Calculated properties

Within DFT (r2SCAN), LaAuZn11 (C2/m) is found to have an elastic constant C46 of 2.1 GPa. Tl2Co(H2P2O7)2·2H2O (P-1) was studied in r2SCAN+U, where its elastic constant C24 equals 3.1 GPa, its elastic constant C25 equals 2.2 GPa, its elastic constant C26 equals -1.9 GPa, its elastic constant C34 equals 5.3 GPa, its elastic constant C35 equals 3.5 GPa and its elastic constant C36 equals 0.3 GPa. Within DFT (r2SCAN), Mg4Pt2Ag (R-3m) is found to have an elastic constant C11 of 142 GPa, an elastic constant C12 of 73.2 GPa, an elastic constant C13 of 59.2 GPa, an elastic constant C33 of 131 GPa, an elastic constant C44 of 33.4 GPa and an elastic constant C14 of -0.9 GPa. BaH2TeO2F4 (Pmn2_1) was studied in DFT (r2SCAN), where its elastic constant C11 equals 71.7 GPa, its elastic constant C12 equals 16.9 GPa, its elastic constant C13 equals 20.1 GPa, its elastic constant C22 equals 76.4 GPa, its elastic constant C23 equals 28.4 GPa and its elastic constant C33 equals 68.0 GPa. Ta3Rh2Pt3 (Immm) was studied in DFT (r2SCAN), where its elastic constant C11 equals 354 GPa, its elastic constant C12 equals 215 GPa, its elastic constant C13 equals 211 GPa, its elastic constant C22 equals 414 GPa, its elastic constant C23 equals 207 GPa and its elastic constant C33 equals 343 GPa. Ag2FeSbO6 (P2_1/c) was studied in r2SCAN+U, where its elastic constant C11 equals 275 GPa, its elastic constant C12 equals 122 GPa, its elastic constant C13 equals 112 GPa, its elastic constant C22 equals 273 GPa, its elastic constant C23 equals 109 GPa and its elastic constant C33 equals 230 GPa. Within DFT (r2SCAN), CaAl2SiO6 (C2) is found to have an elastic constant C44 of 105 GPa, an elastic constant C55 of 74.5 GPa, an elastic constant C66 of 91.2 GPa, an elastic constant C15 of 25.6 GPa, an elastic constant C25 of 21.3 GPa and an elastic constant C35 of 6.9 GPa. Within r2SCAN+U, AlCrWO6 (P-31c) is found to have an elastic constant C11 of 423 GPa, an elastic constant C12 of 156 GPa, an elastic constant C13 of 127 GPa, an elastic constant C33 of 284 GPa, an elastic constant C44 of 133 GPa and an elastic constant C15 of 9.6 GPa.